First-principles data

formula; symmetry; functional; volume per atom [Å³/atom]
tetragonal La₆Se₂Sn₃; I4/mmm, No. 139; r²SCAN; 36.5
SmMn4Cu3O12; Im-3; PBE+U; 10.3